First-principles data

1. the gas-phase dissociative electron attachment e⁻ + WCl5(OH2) → WCl4(OH2)⁻ + Cl: B2GP-PLYP-D3(BJ)//ωB97X-D3(BJ) (remark: not checked against measurements) 0 K thermochemical threshold energy 0.72 eV
2. 4H-CSi, interstitial P, polytype 4H, defect charge +1, defect conc. 1E20/cm3, excl. free-carrier scattering, directional avg.: PBEsol (partly with r2SCAN force constants) + T-matrix and Boltzmann transport (remark: the same calculation in r2SCAN missed its lab check on dopants that give free carriers; the defect's scattering is probably a little low; from a small supercell, whose images affect the defect strongly) LTC at 300 K with the defect modelled as massless and altering only the interatomic force constants 158 W/mK
3. monoclinic (P21/c) Hf0.5Zr0.5O2 with Sb on 6.25% of the cation sites and compensating vacancies on 1.56% of the O sites, stress-free, one quasi-random Hf15Zr15Sb2O63 cell: HSE06 hybrid DFT (remark: not checked against measurements) average ion-clamped dielectric constant ε∞ 4.48
4. CaF2 (Fm-3m), interstitial B, with the pure elements as reservoirs: HSE06 hybrid DFT (remark: a lower state may be missing; not checked against measurements) formation energy at the VBM for charge state -3 31.79 eV
5. polar o-HfO₂ with 6.25% of the cations replaced by Si, (111) film, in-plane biaxial strain +2%, a single quasi-random Hf₃₀Si₂O₆₄ configuration: DFT-LDA (remark: not checked against measurements; the polar phase is strongly distorted) lattice constant a 5.256 Å, unit-cell edge b 4.979 Å, c 4.987 Å
6. amorphous indium zinc oxide (2:1 In:Zn) with one O replaced by N, at an O site with original In–O bond lengths of 2.04, 2.05 and 2.11 Å: DD-PBE0 (remark: a learned potential made the glass; not checked against measurements, and a related check on crystals missed; a single hole may be bound too weakly; one site in one model; includes a lasting rearrangement of the glass) correlation energy U including structural relaxation 0.22 eV
7. clean amorphous InGaZnO₄ surface, O atom (bonded to Mo, and to Ga of the surface) of intact adsorbed MoO2Cl2, surface concentration Γ = 0.86 nm⁻²: r2SCAN ΔSCF on r2SCAN+rVV10 geometries (remark: its lab check passed, but had no case like this; one small patch, and a learned potential made the glass; partly dissociated, with a bond stretched by over 18%; at best metastable, as a reacted form is lower; less sure, as electrons probably drifted into a level that the hole pulls down) binding energy Eb of the oxygen 1s level with respect to the vacuum level of the surface without adsorbates (calibrated to one measured line) 537.18 eV, XPS chemical shift of O 1s from the substrate component 1.15 eV, final-state term of ΔEB(O 1s) relative to the substrate peak -0.27 eV
8. dissociation of adsorbed SiH₂SiH₂ into 2 adsorbed SiH₂ on the Si-terminated NbSi₂(101̄2) surface: harmonic transition-state theory on r2SCAN+rVV10//rev-vdW-DF2 (remark: the same calculation in rev-vdW-DF2 missed its lab check on barriers; an adsorbate has partly split) log10 of the forward rate coefficient in s⁻¹ at 200 °C 9.2, log10 of the forward rate coefficient in s⁻¹ at 300 °C 9.8, log10 of the forward rate coefficient in s⁻¹ at 400 °C 10.1